DFT results

## SrCuSe2 (Cmcm, #63), -2.4% biaxial strain in the (001) plane
SevenNet-l3i5 (machine-learned potential) results
energy relative to the unstrained cell: 7.100 meV/atom
mean in-plane stress, positive in tension: -1.879 GPa

## In2SnS5 (P1, #1)
PBEsol+D3 results
electron effective mass: 0.30 electron masses

## Hf2NiSi3 (Fmmm, #69)
GGA-PBEsol results
volume: 15.2 Å³ per atom

## C4H10Se (P21, #4), at 2 GPa
r2SCAN+D3(BJ) results
lowest optical phonon at the zone centre (negative if imaginary): 42.51 cm⁻¹

## Zr3O (P6322, #182)
DFT-LDA results
density of states within about 0.2 eV of the Fermi level: 0.751 states/eV per atom

## BaVAs2O8 (C2/m), +1% biaxial strain in the (001) plane
r²SCAN results
magnetic moment: 0.08 μB per atom

## LuSc3O6 (R-3, #148)
MACE-MPA-0 (machine-learned potential) results
formation energy: -3.64 eV per atom

## Sr4As2ClBr (Cmmm), P2/m order with 62% unlike pairs
PET-MAD-S 1.6+D3(BJ) (machine-learned potential) results
energy relative to the P2/m order with 46% unlike pairs: 59.64 meV/atom